optB88-vdW//PBE0-D3(BJ) gives the gas-phase reaction SiBr3N(CH3)2 → CH3NCH2 + SiHBr3 (remark: not checked against measurements) a ΔrH(298 K) of 152.3 kJ/mol. ωB97M-V//PBE0-D3(BJ) gives the gas-phase reaction SbH2(vinyl) → SbH + C2H4 (remark: not checked against measurements) a ΔH_rxn at 298 K of 66.3 kJ/mol, a free energy change ΔG for the reaction at 298 K, 1 bar of 29 kJ/mol, a free energy change ΔG for the reaction at 500 K, 1 bar of 3 kJ/mol and a free energy change ΔG for the reaction at 700 K, 1 bar of -22 kJ/mol. PBE0-D3(BJ)//ωB97X-D3(BJ) predicts that the homogeneous gas-phase protolytic reaction between TiF4 and N2H4 producing Ti(NH2NH)F3 and HF (remark: the same calculation in ωB97M-V missed its lab check on transition metals' reaction enthalpies) has a ΔrH(298 K) of 43.5 kJ/mol. PBE0-D3(BJ)//ωB97X-D3(BJ) gives the gas-phase protolysis WF6 + HI → WF5I + HF (remark: the same calculation in ωB97M-V missed its lab check on transition metals' reaction enthalpies) a ΔrH(298 K) of 50.8 kJ/mol.